First-principles data

Task: estimate the DFT (PBEsol) result for sodium lanthanum telluride (NaLa5Te8) [I-4].
Answer: ρ 6.65 g/cm^3

Task: estimate the r2SCAN meta-GGA result for Na4Sr2MgSi2N6 [C2/m].
Answer: ρ 3.49 g/cm^3, ΔE vs. competing phases 78 meV per atom and atomization energy per atom 3.97 eV atom⁻¹

Task: estimate the r²SCAN+rVV10 result for thorium niobium carbide (ThNbC2) [R-3m].
Answer: ρ 10.00 g/cm^3, ΔE vs. competing phases 120 meV per atom, atomization energy per atom 7.55 eV atom⁻¹ and DOS at the Fermi level 0.36 per eV per atom

Q: What does optB86b-vdW give for ZnGaPS [R3m]?
A: The ρ is 4.07 g/cm^3 and the ΔE vs. competing phases is 22 meV per atom.

Q: What does r2SCAN meta-GGA give for Y2ZrO5 [C2/m]?
A: The ρ is 5.28 g/cm^3, the ΔE vs. competing phases is 74 meV per atom and the atomization energy per atom is 7.29 eV atom⁻¹.

Task: estimate the DFT (PBEsol) result for Mo2As3P [Cm].
Answer: ρ 7.78 g/cm^3, ΔE vs. competing phases 22 meV per atom and DOS at the Fermi level 0.28 per eV per atom

Task: estimate the r2SCAN meta-GGA result for MgGa2SnN4 [Pc].
Answer: ρ 5.60 g/cm^3, ΔE vs. competing phases 14 meV per atom and atomization energy per atom 4.29 eV atom⁻¹

Q: What does r²SCAN+rVV10 give for samarium thulium oxide (SmTmO3) [Pnma]?
A: The ρ is 8.76 g/cm^3 and the ΔE vs. competing phases is 22 meV per atom.

Q: What does r2SCAN meta-GGA give for La2Ga2Ge3 [C2/m]?
A: The ρ is 6.34 g/cm^3, the ΔE vs. competing phases is 69 meV per atom, the atomization energy per atom is 4.26 eV atom⁻¹ and the DOS at the Fermi level is 0.52 per eV per atom.

Task: estimate the r²SCAN+rVV10 result for Zn2GeTe4 [I-42m].
Answer: ρ 5.59 g/cm^3, ΔE vs. competing phases 17 meV per atom and atomization energy per atom 2.78 eV atom⁻¹

Task: estimate the r²SCAN+rVV10 result for barium zinc oxide (Ba2ZnO3) [C2/c].
Answer: ρ 6.25 g/cm^3, ΔE vs. competing phases -37 meV per atom and atomization energy per atom 4.95 eV atom⁻¹

Q: What does r²SCAN+U give for cadmium gold oxide (CdAu2O4) [I41/amd]?
A: The ρ is 8.61 g/cm^3 and the ΔE vs. competing phases is 156 meV per atom.

Q: What does r2SCAN meta-GGA give for praseodymium manganese silicide (PrMn2Si2) [I4/mmm]?
A: The ρ is 5.65 g/cm^3, the ΔE vs. competing phases is -82 meV per atom and the DOS at the Fermi level is 0.61 per eV per atom.
As measured, it has a density of 5.94 g/cm³ (ThCr2Si2 type, powder, 293 K, from lattice constants, neutron diffraction).

Q: What does r2SCAN meta-GGA give for cadmium gallium oxide (Cd2Ga2O5) [R3m]?
A: The ρ is 6.55 g/cm^3, the ΔE vs. competing phases is 176 meV per atom and the atomization energy per atom is 4.00 eV atom⁻¹.

Q: What does r2SCAN meta-GGA give for γ-MoNi3?
A: The ρ is 9.80 g/cm^3, the ΔE vs. competing phases is -16 meV per atom, the atomization energy per atom is 4.93 eV atom⁻¹ and the DOS at the Fermi level is 0.76 per eV per atom.

Q: What does r2SCAN meta-GGA give for AlTi3N2 [P63/mmc]?
A: The ρ is 4.64 g/cm^3, the ΔE vs. competing phases is 15 meV per atom, the atomization energy per atom is 6.04 eV atom⁻¹ and the DOS at the Fermi level is 0.50 per eV per atom.

Task: estimate the r2SCAN meta-GGA result for the Nb-V-W compound NbVW2 [Immm].
Answer: ρ 13.53 g/cm^3, ΔE vs. competing phases 45 meV per atom, atomization energy per atom 6.80 eV atom⁻¹ and DOS at the Fermi level 0.79 per eV per atom

Q: What does r²SCAN+rVV10 give for InSb3S6 [P21/m]?
A: The ρ is 4.56 g/cm^3, the ΔE vs. competing phases is 21 meV per atom and the atomization energy per atom is 3.37 eV atom⁻¹.

Task: estimate the r2SCAN meta-GGA result for SrPt3O6 [Cmmm].
Answer: ρ 10.33 g/cm^3, ΔE vs. competing phases 27 meV per atom and atomization energy per atom 4.76 eV atom⁻¹

Q: What does r²SCAN+rVV10 give for sodium strontium arsenide (NaSrAs) [P-62m]?
A: The ρ is 3.85 g/cm^3, the ΔE vs. competing phases is -78 meV per atom and the atomization energy per atom is 3.12 eV atom⁻¹.

Task: estimate the r2SCAN meta-GGA result for magnesium indium sulfide (MgIn5S8) [F-43m].
Answer: ρ 4.37 g/cm^3, ΔE vs. competing phases 39 meV per atom, atomization energy per atom 3.53 eV atom⁻¹ and DOS at the Fermi level 0.20 per eV per atom

Task: estimate the r2SCAN meta-GGA result for the Ni-Be-Al compound NiBe4Al [F-43m].
Answer: ρ 3.74 g/cm^3, ΔE vs. competing phases -31 meV per atom, atomization energy per atom 4.21 eV atom⁻¹ and DOS at the Fermi level 0.21 per eV per atom

Task: estimate the r2SCAN meta-GGA result for sodium bismuth oxide (Na5BiO5) [C2/m].
Answer: ρ 4.44 g/cm^3, ΔE vs. competing phases -23 meV per atom and atomization energy per atom 3.50 eV atom⁻¹

Q: What does r2SCAN meta-GGA give for ZnAl2O4 spinel [Fd-3m]?
A: The ρ is 4.62 g/cm^3, the ΔE vs. competing phases is -66 meV per atom and the atomization energy per atom is 5.76 eV atom⁻¹.
As measured, it has a density of 4.6 g/cm³ (gahnite, single crystal).

Task: estimate the r²SCAN+U result for CrVO4-type GaPO4.
Answer: ρ 4.43 g/cm^3 and ΔE vs. competing phases 29 meV per atom
In experiments on GaPO4 (α-quartz homeotype, P3121), the density is 3.57 g/cm³ (single crystal, 298 K).

Q: What does r2SCAN meta-GGA give for half-Heusler VCoSb?
A: The ρ is 7.83 g/cm^3, the ΔE vs. competing phases is 53 meV per atom, the atomization energy per atom is 4.14 eV atom⁻¹ and the DOS at the Fermi level is 0.96 per eV per atom.

Task: estimate the r2SCAN meta-GGA result for magnesium zinc oxide (Mg2ZnO3) [P-3m1].
Answer: ρ 4.77 g/cm^3, ΔE vs. competing phases 33 meV per atom and atomization energy per atom 4.73 eV atom⁻¹

Q: What does r2SCAN meta-GGA give for europium erbium sulfide (EuEr2S4) [Pnma]?
A: The ρ is 6.20 g/cm^3 and the ΔE vs. competing phases is -35 meV per atom.
Experimentally, it has a density of 6.18 g/cm³ (CaFe2O4 type, single crystal, X-ray).

Task: estimate the r2SCAN meta-GGA result for ZrNbC2 [I41/amd].
Answer: ρ 7.15 g/cm^3, ΔE vs. competing phases 19 meV per atom, atomization energy per atom 7.66 eV atom⁻¹ and DOS at the Fermi level 0.28 per eV per atom

Task: estimate the r²SCAN+rVV10 result for calcium cobalt boride (CaCoB) [P4/nmm].
Answer: ρ 3.59 g/cm^3, ΔE vs. competing phases -17 meV per atom, atomization energy per atom 4.80 eV atom⁻¹ and DOS at the Fermi level 0.18 per eV per atom

Task: estimate the r2SCAN meta-GGA result for the Sr-Ca-Pd compound Sr2CaPd [Pnma].
Answer: ρ 3.63 g/cm^3, ΔE vs. competing phases 20 meV per atom, atomization energy per atom 2.81 eV atom⁻¹ and DOS at the Fermi level 0.60 per eV per atom

Task: estimate the r²SCAN+rVV10 result for Ni3Bi2Se2 [C2/m].
Answer: ρ 9.34 g/cm^3, ΔE vs. competing phases -13 meV per atom, atomization energy per atom 3.85 eV atom⁻¹ and DOS at the Fermi level 0.31 per eV per atom
Measurements on it find a density of 9.21 g/cm³ (Bi2Ni3S2 type (parkerite), single crystal, X-ray density, X-ray diffraction).